Within r2SCAN meta-GGA, crystalline NbTaC2 on amorphous ZrO2 with 7 O/nm² between them (remark: a learned potential made the glass; this method failed its lab check) is found to have a WF_eff of 3.912 eV.